* gaseous CrOF, name: fluorooxochromium: G0W0@ωB97X-D3(BJ)//ωB97X-D3(BJ) (remark: not checked against measurements) IE of occupied level 1, numbered from the top with degenerate levels merged 9.5 eV, IE of occupied level 2, numbered from the top with degenerate levels merged 11.6 eV, IE of occupied level 3, numbered from the top with degenerate levels merged 12.8 eV, IE of occupied level 4, numbered from the top with degenerate levels merged 13.1 eV, IE of occupied level 5, numbered from the top with degenerate levels merged 13.1 eV, IE of occupied level 6, numbered from the top with degenerate levels merged 13.3 eV